First-principles data

Task: estimate the DFT-r2SCAN result for BaNd2PtO5 in P4/mbm.
Answer: Fröhlich coupling constant α for electrons 2.28, electron polaron binding energy 106 meV, e⁻ polaron eff. mass 1.1 m_0, Frohlich coupling strength for holes 4.57, hole polaron binding energy 222 meV and mean LO phonon frequency ωLO 45 meV

Q: What does HSE06 with spin–orbit coupling give for n-type conduction in Ba₃TiSn₂O₉ in #164?
A: The thermopower at room temperature for a doping level of 1e+18 cm⁻³ is -367 μV K⁻¹, the thermopower at room temperature for a doping level of 1e+19 cm⁻³ is -180 μV K⁻¹, the thermopower at room temperature for a doping level of 1e+20 cm⁻³ is -54 μV K⁻¹ and the thermopower at room temperature for a doping level of 1e+21 cm⁻³ is -59 μV K⁻¹.

Task: estimate the r2SCAN with spin–orbit coupling result for holes in Y2Si3O3N4 in P-421m.
Answer: thermopower at 600 K for a doping level of 1e+18 cm⁻³ 668 μV K⁻¹, thermopower at 600 K for a doping level of 1e+19 cm⁻³ 470 μV K⁻¹, thermopower at 600 K for a doping level of 1e+20 cm⁻³ 276 μV K⁻¹ and thermopower at 600 K for a doping level of 1e+21 cm⁻³ 107 μV K⁻¹

Task: estimate the DFT-r2SCAN result for inverse spinel Zn₂SnO₄ in #91 (300 K).
Answer: lattice thermal conductivity 9.6 W m⁻¹ K⁻¹, kL (no isotope scattering) 9.7 W m⁻¹ K⁻¹, lattice thermal conductivity κL for 100 nm grains 4.2 W m⁻¹ K⁻¹, thermal diffusivity of the lattice 3.4 mm²/s, volumetric specific heat at constant volume 2.81 MJ/(m³ K) and heat-capacity-weighted anharmonic linewidth-to-frequency ratio in percent 2.2

Q: What does r2SCAN+U and HSE06 give for Ga₄Cr₂O₉ in #165?
A: The ε(0) is 13.

Q: What does DFT-r2SCAN give for CuAlTeSe in #24 (600 K)?
A: The lattice thermal conductivity κL of an individual 100 nm crystallite along the a axis is 1.4 W m⁻¹ K⁻¹, the intragrain lattice thermal conductivity along b for a grain size of 100 nm is 1.4 W m⁻¹ K⁻¹ and the c-axis lattice thermal conductivity of a single 100 nm grain is 1.3 W m⁻¹ K⁻¹.

Q: What does r2SCAN+rVV10 and r2SCAN give for InS in #187?
A: The frequency of the strongest Raman-active phonon is 144 cm^-1, the area percentage of the strongest Raman peak is 63, the scattering efficiency of the most intense Raman band is 4600 ×10⁻⁹ per cm per sr, the Raman efficiency summed over all modes is 7300 ×10⁻⁹ per cm per sr and the average electronic permittivity εel is 6.25.

Task: estimate the r2SCAN with spin–orbit coupling result for n-type conduction in BaMgPF in #129.
Answer: maximum power factor per unit relaxation time (PF/τ) at room temperature 3.1 ×10¹⁰ W/(m K² s), maximum power factor per unit relaxation time (PF/τ) at 600 K 8.7 ×10¹⁰ W/(m K² s) and maximum power factor per unit relaxation time (PF/τ) at 900 K 16 ×10¹⁰ W/(m K² s)

Task: estimate the DFT-r2SCAN result for MnInCr₄Se₈ in #216.
Answer: magnetic moment per atom 1.3 μB per atom

Q: What does r2SCAN+rVV10 give for K₂Mn₃Te₄ in #72 (remark: without LO-TO splitting)?
A: The highest Γ-point phonon frequency is 221 cm^-1.

Task: estimate the HSE06 with spin–orbit coupling result for holes in SnSiP3 in Pnma.
Answer: maximum power factor per unit relaxation time (PF/τ) at room temperature 0.0044 ×10¹⁰ W/(m K² s)

Task: estimate the DFT-r2SCAN result for TiGe2 in Cmcm.
Answer: energy below which phonons contribute half of the electrical resistivity at 77 K 19 meV

Task: estimate the HSE06 with spin–orbit coupling result for holes in the valence band of Ca₂YNbO₆ in #14.
Answer: thermopower at room temperature for a doping level of 1e+18 cm⁻³ 768 μV K⁻¹, thermopower at room temperature for a doping level of 1e+19 cm⁻³ 569 μV K⁻¹, thermopower at room temperature for a doping level of 1e+20 cm⁻³ 372 μV K⁻¹ and thermopower at room temperature for a doping level of 1e+21 cm⁻³ 179 μV K⁻¹

Task: estimate the DFT-r2SCAN result for Cs₂RbF₃ in #139 (remark: without LO-TO splitting).
Answer: highest Γ-point phonon frequency 201 cm^-1

Task: estimate the r2SCAN with spin–orbit coupling result for n-type conduction in Cu₃TaTeSe₂S in #8.
Answer: thermopower at 600 K for a doping level of 1e+18 cm⁻³ -705 μV K⁻¹, thermopower at 600 K for a doping level of 1e+19 cm⁻³ -507 μV K⁻¹, thermopower at 600 K for a doping level of 1e+20 cm⁻³ -310 μV K⁻¹ and thermopower at 600 K for a doping level of 1e+21 cm⁻³ -120 μV K⁻¹

Q: What does DFT-r2SCAN give for K₃VO₃S in #11?
A: The √⟨u²⟩ per Cartesian component for K at 298 K is 0.147 Å, the √⟨u²⟩ per Cartesian component for V at 298 K is 0.109 Å, the √⟨u²⟩ per Cartesian component for O at 298 K is 0.152 Å and the √⟨u²⟩ per Cartesian component for S at 298 K is 0.139 Å.

Q: What does DFT-r2SCAN give for DyCdGa in #189?
A: The Tc (μ* = 0.10, no 4f moments) is 0.00 K and the Tc (μ* = 0.16, no 4f moments) is 0.00 K.

Q: What does r2SCAN+rVV10 give for CoV₂S₆ in #12?
A: The S a-axis RMS displacement at 298 K is 0.098 Å, the √⟨u_b²⟩ of S at 298 K is 0.089 Å and the u_rms of S along c at 298 K is 0.088 Å.

Q: What does r2SCAN+rVV10 give for orpiment (As₂S₃) (300 K)?
A: The median group velocity vg of the heat carriers in the most thermally resistive direction is 1.2 km s⁻¹ and the median heat-carrier lifetime in the least thermally conductive direction is 17 ps.

Q: What does r2SCAN+U give for CrVF₆ in #148?
A: The maximum phonon frequency is 671 cm^-1, the highest zone-centre LO frequency is 671 cm^-1, the phonon band center is 323 cm^-1, the Debye characteristic temperature from the first moment of the phonon spectrum is 620 K, the largest gap in the phonon spectrum is 46 cm^-1 and the vibrational energy at 0 K is 60.1 meV per atom.

Task: estimate the r2SCAN+U and HSE06 result for Sr₂LaWO₆ in #12.
Answer: highest LO frequency of the IR-active modes 707 cm^-1

Task: estimate the DFT-r2SCAN result for Li₂MnSnS₄ in #7.
Answer: Li-projected ⟨ωph⟩ 320 cm^-1, Mn-projected ⟨ωph⟩ 161 cm^-1, Sn-projected ⟨ωph⟩ 145 cm^-1 and S-projected ⟨ωph⟩ 231 cm^-1

Q: What does DFT-r2SCAN give for Ca₂Ag₃TaO₆ in #12?
A: The ε(0) is 10.

Task: estimate the r2SCAN+rVV10 result for BiInS₃ in #62 (300 K).
Answer: phonon frequency at which cumulative κ_lat reaches 50% of the total 30 cm^-1 and phonon frequency at which cumulative κ_lat reaches 90% of the total 102 cm^-1